Computed values

When a neutral H interstitial in willemite-II Si3N4 (space group I-43d) (28-atom cell) is calculated with PBEsol, the largest shift of a host atom is 0.091 Å. We ran PBEsol on a H_i[0] center in manganese selenide MnSe (space group R-3m) (28 atoms/cell) and found that its largest shift of a host atom is 0.473 Å. When a S_i[0] center in rock salt MgS (space group Fm-3m) (32 atoms/cell) is calculated with r²SCAN, the largest shift of a host atom is 0.964 Å. We ran PBE+D3(BJ) on a Se_i[0] center in ordered GaTe0.5Se0.5 (space group P-6m2) (32 atoms/cell) and found that its largest shift of a host atom is 2.038 Å. We ran r²SCAN on a neutral Cu interstitial in InN (space group F-43m) (32-atom cell) and found that its largest shift of a host atom is 0.118 Å. We ran r²SCAN on a Sb_i[0] center in B1 Ga1 Sb2 (space group P-4m2) (32 atoms/cell) and found that its largest shift of a host atom is 1.464 Å. When a neutral Al interstitial in Al4P3Sb (space group Cm) (32-atom cell) is calculated with r²SCAN, the largest shift of a host atom is 0.222 Å. We ran PBEsol on an O_i[0] center in scandium indium gallium oxide ScInGa2O6 (space group R3) (40 atoms/cell) and found that its largest shift of a host atom is 0.583 Å.